formula; space group; case; functional; remark; result
K6(B3O6)(N3)3; R32; -; DFT-r2SCAN; -; volume 17.5 Å³ per atom
Ca2Pd2Si; Fdd2; -; DFT-r2SCAN; -; "density 5.08 g/cm³; energy above competing phases -29 meV/atom; cohesive energy 4.24 eV/atom; states at Fermi level 0.25 per eV per atom"
KYS2; R-3m; -; r2SCAN+rVV10; -; "lowest optical vibration at Γ 112 cm⁻¹; highest vibration at Γ, with the longitudinal shift 323 cm⁻¹"
Na2HgTiO4; P2/c; -; DFT-r2SCAN; -; net magnetic moment 0.00 μB per atom
isokite (CaMg(PO4)F); -; -; DFT-r2SCAN; without LO-TO splitting; highest zone-center phonon frequency 1067 cm⁻¹
BaIn2Ga2; I4/mmm; -; r2SCAN, from the optical spectrum; -; plasma energy of the free electrons 4.09 eV
SrHfP2; R-3m; -; DFT-r2SCAN; -; formation energy -1.40 eV per atom
CsHBr2; I4/mcm; -; r2SCAN+rVV10; -; net magnetic moment 0.00 μB per atom
BaCuBi; P63/mmc; -; r2SCAN+rVV10; -; "plasmonic quality −ε1/ε2 at 532 nm 0.00; reflectance at 532 nm 48 %; transmittance of daylight through a film 10 nm thick 28 %; contrast of the reflectance between polarisations at 532 nm 12 points"
Pb2RhF7; P21/c; -; DFT-r2SCAN; -; net magnetic moment 0.00 μB per atom
N-phase NaNbO3; -; wavelength: 1064; at 1064 nm, r2SCAN carried to HSE06's gap by Miller's rule; -; "phase-matched effective d at 1064 nm in the best direction 8.47 pm/V; phase-matched d²/n³ at 1064 nm 7.565 pm²/V²; powder's d at 1064 nm 11.95 pm/V; largest d for like polarisations at 1064 nm 15.91 pm/V"
Ba3SrPtHg3; R-3m; -; r2SCAN+rVV10, from the optical spectrum; -; plasma energy of the free electrons 4.54 eV
MgB2H6; R-3; -; DFT-r2SCAN; -; formation energy -0.14 eV per atom
BeGa2Te4; I-4; -; r2SCAN+rVV10; -; "density 5.52 g/cm³; energy above competing phases -8 meV/atom; cohesive energy 3.26 eV/atom"
MgIn2Se2S2; R-3m; -; DFT-r2SCAN; -; electronic permittivity by r2SCAN 5.78
Ni2GaAl2Ge; P-4m2; -; DFT-r2SCAN; -; "share of sunlight that a flat surface absorbs 30 %; plasmonic quality −ε1/ε2 at 633 nm 0.58; reflectance at 633 nm 48 %; transmittance of daylight through a film 10 nm thick 48 %"
Li3SbS4; Pmn21; -; r2SCAN, of the electrons alone, at long wavelengths; -; "refractive index 2.031; birefringence 0.043"
Bi2ScO4Br; P4/mmm; -; r2SCAN with spin-orbit coupling; -; "spin splitting at the valence edge in r2SCAN 0.000 meV; Rashba coefficient of the valence edge in r2SCAN 0.00 eV Å; spin splitting at the conduction edge in r2SCAN 0.000 meV; Rashba coefficient of the conduction edge in r2SCAN 0.00 eV Å; valley splitting of the valence edge in r2SCAN 0.000 meV"
MgMn2Bi2; P-3m1; -; r2SCAN+rVV10; -; "density 7.17 g/cm³; energy above competing phases 97 meV/atom; cohesive energy 2.80 eV/atom"
Sc2(CN2)3; C2/m; -; r2SCAN+rVV10; -; static dielectric constant 11.2
Pr3CBr5; P-1; -; r2SCAN+rVV10; -; "density 4.98 g/cm³; energy above competing phases -5 meV/atom"
CsHfF5; Cm; -; DFT-r2SCAN; -; "density 5.77 g/cm³; energy above competing phases 53 meV/atom"
pyrochlore WO3; -; -; DFT-r2SCAN; without LO-TO splitting; highest zone-center phonon frequency 986 cm⁻¹
AuSbTe; P-3m1; -; r2SCAN+rVV10; -; net magnetic moment 0.00 μB per atom